DFT results

We ran DFT-PBEsol on Ni4Cu3 (R3) and found that its volume is 10.7 Å³/atom.